Calculated properties

compound; case; method; remark; result
Zr-doped (101̄3)[12̄10] symmetric tilt GB in hcp Ru; solute on the Ru site 2.3 Å away from the interface plane, boundary area of 0.67 nm² per solute atom; DFT (r2SCAN); this method missed its lab check; dopant or impurity segregation energy, bulk Ru substitutional site as zero (negative if trapped) -0.23 eV
interfacial Cr in the Ru(0001)/Ti-TiN(111) coincidence interface (Ti-terminated TiN); one solute atom per 1.01 nm², with TiN strained 0.3% and 0.3% to fit a 16:13 surface-cell match at 13.9° rotation; RPBE; "not checked against measurements; an idealized interface, with no sites tried inside the TiN"; min E_seg vs. substitutional solute in bulk Ru (E_seg < 0: segregation favored) -0.07 eV